With mBEEF, we obtain for delta-Al3Ni2 (space group P-3m1, trigonal) a DOS within ~0.2 eV of E_F of 0.257 states/eV per atom.

Calculations on Hf2NbGe2 (space group P4/mbm, tetragonal) (on the lattice of Ti2NbGe2) with r2SCAN yield a DOS within ~0.2 eV of E_F of 0.371 states/eV per atom.

Calculations on Ta2IrO6 (space group P-3m1, trigonal) (on the lattice of Ru2IrO6) with r²SCAN+rVV10 yield a DOS within ~0.2 eV of E_F of 0.535 states/eV per atom.

Calculations on α′-Ag3In (+2.4% uniaxial strain along [110], other dimensions held) with SCAN yield a DOS within ~0.2 eV of E_F of 0.290 states/eV per atom and a mean Fermi speed of 12.74 10⁵ m/s.

With N12, we obtain for La2CoSiGe (space group Cm, monoclinic) (-0.8% uniaxial strain along [100]) a DOS within ~0.2 eV of E_F of 0.846 states/eV per atom.

With LDA, we obtain for A15 Mo3Si (space group Pm-3n, cubic) (-3% uniaxial strain along [001]) (remark: doubtful) a DOS within ~0.2 eV of E_F of 0.493 states/eV per atom.

Calculations on V5NiSi2 (space group P-4m2, tetragonal) with r2SCAN yield a DOS within ~0.2 eV of E_F of 1.032 states/eV per atom.

With PBEsol, we obtain for Zr4CrN5 (space group R-3m, rhombohedral) a DOS within ~0.2 eV of E_F of 0.314 states/eV per atom, a spin polarization near the Fermi level of -8.29 % and a maximum atom-resolved spin moment of 1.998 μB.

Calculations on VRu3 (space group P63/mmc, hexagonal) with PBEsol yield a DOS within ~0.2 eV of E_F of 1.355 states/eV per atom.

With WC, we obtain for HgCu3S3Te (space group P3m1, trigonal) a DOS within ~0.2 eV of E_F of 0.592 states/eV per atom.

Calculations on La2Pt2Pd4B (space group I4/mmm, tetragonal) (-1% biaxial strain in the (001) plane) with OFR2 yield a DOS within ~0.2 eV of E_F of 0.412 states/eV per atom.

With PBEsol, we obtain for Co8Ge (space group I4/mmm, tetragonal) a DOS within ~0.2 eV of E_F of 0.991 states/eV per atom, a spin polarization near the Fermi level of -55.81 % and a maximum atom-resolved spin moment of 1.526 μB.

Calculations on Heusler MnRh2Si with LDA yield a DOS within ~0.2 eV of E_F of 0.583 states/eV per atom, a mean Fermi speed of 3.436 10⁵ m/s, a spin polarization near the Fermi level of -12.26 % and a maximum atom-resolved spin moment of 3.382 μB.

With r2SCAN, we obtain for TiSTe (space group P3m1) (+1.2% biaxial strain in the (0001) plane) a DOS within ~0.2 eV of E_F of 0.378 states/eV per atom.

With r²SCAN+D3(BJ), we obtain for Ge3TeS3Se2 (space group P3m1, trigonal) a DOS within ~0.2 eV of E_F of 0.308 states/eV per atom.

Calculations on Ba3InO (space group Pm-3m, cubic) with SCAN yield a DOS within ~0.2 eV of E_F of 0.938 states/eV per atom.